Calculated properties

One impact of a neutral 15 eV He atom on bare W(100) (incident along the normal, on a line that passes 0.70 Å from W at the top and 1.64 Å from W 1.5 Å below the top, slab at 0 K, at the moment of the greatest force on the projectile) was studied in r²SCAN+rVV10 on r²SCAN geometries (remark: not checked against measurements; one trajectory, not a mean), where its potential energy with respect to the substrate at rest and the projectile at infinite separation equals 9.94 eV.
the gas-phase reaction SbEt → Sb + Et was studied in PBE0-D3(BJ), where its Sb-C bond distance to the departing ligand in the reactant complex equals 2.175 Å, its overall Wiberg-Mayer bond order between the leaving ligand and the rest of the complex equals 0.97, its inverse compliance constant of the breaking bond equals 188 N/m, its Bader charge of the leaving ligand in the reactant equals -0.31 e and its electronic dissociation energy with fragments kept at their geometries in the reactant equals 230 kJ mol⁻¹.